gaseous MoCp(NH2)2⁺, triplet, cation of: diamido(cyclopentadienyl)molybdenum | ωB97X-D3(BJ) (remark: a ground state's spin is unsure) | Hirshfeld charge of the molybdenum atom: 0.76 e | Hirshfeld (stockholder) charge of coordinated cyclopentadienyl: 0.26 e | Hirshfeld charge per amido ligand: -0.01 e | Hirshfeld ρs(Mo): 1.82 | Hirshfeld α − β electron population of the cyclopentadienyl ligand: 0.10 | Hirshfeld spin population per amido ligand: 0.04
gaseous MoBr3⁺, triplet, cation of: molybdenum tribromide | ωB97X-D3(BJ) | Hirshfeld charge of the molybdenum atom: 0.70 e | Hirshfeld q_min(Br): 0.07 e | most positive bromine Hirshfeld atomic charge: 0.12 e | Hirshfeld ρs(Mo): 1.83 | lowest integrated spin density on a single Br atom (Hirshfeld partitioning): 0.01 | highest Hirshfeld-partitioned spin population at a single Br center: 0.15
gaseous MoO2Cl2(py)⁻, doublet, anion of: dichlorodioxo(pyridine)molybdenum | ωB97X-D3(BJ) | Hirshfeld charge of the molybdenum atom: 0.64 e | charge on each oxygen atom by Hirshfeld partitioning: -0.47 e | Hirshfeld q_min(Cl): -0.41 e | most positive chlorine Hirshfeld atomic charge: -0.38 e | Hirshfeld charge on the pyridine ligand: 0.08 e | Hirshfeld ρs(Mo): 0.74
gaseous MoCl5(NMe3)⁻, triplet, anion of: pentachloro(trimethylamine)molybdenum | ωB97X-D3(BJ) | Hirshfeld charge of the molybdenum atom: 0.55 e | Hirshfeld q_min(Cl): -0.34 e | most positive chlorine Hirshfeld atomic charge: -0.30 e | Hirshfeld charge on the trimethylamine ligand: -0.02 e | Hirshfeld ρs(Mo): 1.63 | lowest integrated spin density on a single Cl atom (Hirshfeld partitioning): 0.05
gaseous Mo(allyl), name: (allyl)molybdenum | ωB97X-D3(BJ) | Hirshfeld charge of the molybdenum atom: 0.42 e | Hirshfeld charge of the allyl group: -0.42 e | Hirshfeld ρs(Mo): 2.94 | Hirshfeld spin population on the allyl ligand: 0.07
gaseous MoF5(SH)⁻, doublet, anion of: pentafluoro(sulfanyl)molybdenum | ωB97X-D3(BJ) | Hirshfeld charge of the molybdenum atom: 0.81 e | Hirshfeld q_min(F): -0.34 e | most positive fluorine Hirshfeld atomic charge: -0.27 e | net Hirshfeld charge on the hydrosulfide ligand: -0.28 e | Hirshfeld ρs(Mo): 0.81 | lowest integrated spin density on a single F atom (Hirshfeld partitioning): -0.01
gaseous Mo(NtBu)2(NMe2)2, name: bis(tert-butylimido)bis(dimethylamido)molybdenum | ωB97X-D3(BJ) | Hirshfeld charge of the molybdenum atom: 0.76 e | Hirshfeld charge on each tert-butylimido ligand: -0.23 e | Hirshfeld fragment charge of each dimethylamide ligand: -0.15 e
gaseous MoI⁺, quintet, cation of: molybdenum monoiodide | ωB97X-D3(BJ) | Hirshfeld charge of the molybdenum atom: 0.84 e | Hirshfeld charge of the iodine atom: 0.16 e | Hirshfeld ρs(Mo): 4.09 | Hirshfeld ρs(I): -0.09